DFT results

freestanding ZrO₂ membrane with (111) faces and 5 cation layers, derived from the polar oIII polymorph (Pca2_1), polarization along c, HCl adsorbed on both sides, 3 per side per 46 Å² surface cell | r2SCAN+rVV10 (remark: not checked against measurements; it may have no barrier to the lower form; only metastable) | effective co-ordination number of cation layer 1, counting inwards from the face with positive bound polarisation charge 6.5 | effective co-ordination number of cation layer 2, counting inwards from the face with positive bound polarisation charge 6.6 | effective co-ordination number of cation layer 3, counting inwards from the face with positive bound polarisation charge 6.5 | effective co-ordination number of cation layer 4, counting inwards from the face with positive bound polarisation charge 6.4 | effective co-ordination number of cation layer 5, counting inwards from the face with positive bound polarisation charge 6.2
porous OSG (SiCOH) network of composition Si₂₇C₁₈O₄₅H₅₄ with three Si atoms for every two methyl groups, reaction Si-CH3 + H2O → Si-OH + CH4 of one molecule with one Si-CH3 bond, a single 1.84 Å bond, picked for its low TS energy, between the attacked Si (bound to 3 O, 1 C) and the leaving C (bound to 3 H, 1 Si, angles to the bond 110°, 111°, 111°) | r2SCAN on r2SCAN+rVV10 geometries (remark: the same calculation in r2SCAN+rVV10 missed its lab check on reaction energies; the glass is a bond-switching model; includes a lasting rearrangement of the glass) | overall reaction energy from the separated molecule and glass to the reacted glass and gaseous by-product (negative if exothermic) -1.23 eV
HF adsorbed on GaAs(100)-(2×2), ending in As-S pairs, adsorbed as the whole molecule, 0.78 per square nanometre | r2SCAN+rVV10 | closest H···S hydrogen-bonding contact, adsorbate F-H as donor 2.16 Å | largest Δd(F-H) on adsorption 0.022 Å
the reaction cyclo[C(CH2CH3)(SiH3)CHCHCHCH]* → cyclo[C(CH2CH3)(SiH2)CHCHCHCH]* + H* on Si-terminated NiSi2(111) | rev-vdW-DF2 (remark: not checked against measurements) | reaction energy with each species adsorbed separately -0.75 eV
nickel monoaluminide in Pm-3m, Li diffusion by exchange with a vacancy, substitutional on the Al site, paired with an Al vacancy, chemical potentials limited by the elemental phases or spontaneous vacancy formation, competing compounds neglected | optB86b-vdW on r2SCAN geometries (remark: the same calculation in r2SCAN missed its lab check; an upper bound; diffusion in real samples may be far faster) | activation energy of diffusion with equilibrium vacancies, Ni-rich 2.71 eV | activation energy of diffusion with equilibrium vacancies, Al-rich 3.78 eV
Σ99 (557)[1-10] symmetric tilt grain boundary in diamond-cubic Ge | DFT-PBEsol (remark: not checked against measurements; a lower structure may exist; may not be converged; may depend on the cell's size) | separation energy 1.82 J/m²
Hf–N bond breaking by OH⁻(aq) in the Hf(OH)₃-NH₂ cluster model of an oxidized Hf nitride surface, extra explicit H2O: 3, etchant: 1 mol/L, reaction type: hydrolysis | DLPNO-CCSD(T)/CBS//B3LYP-D4 plus ωB97M-V/SMD solvation (remark: this method missed its lab check; the metal has fewer neighbors than in many solids, so may react far more easily than its film; the metal may hold too few waters; ωB97M-V's barriers on metals are below measured ones) | Δ‡G at 25 °C (greatest increase from the reactants or any preceding local minimum) 50.1 kJ/mol | log10 of the reaction rate per bond in 1/s from the Eyring equation at 25 °C with 1 M etchant 4.0
H₂ adsorbed on Mo(110) with an Br precoverage of 6.2 nm⁻², slab area 1.12 × 10⁻¹⁴ cm² per cell | optB88-vdW//rev-vdW-DF2 (remark: the same calculation in rev-vdW-DF2 missed its lab check on clean surfaces; it may split as it lands) | adsorption energy penalty vs. the clean surface (positive = weaker binding) 0.08 eV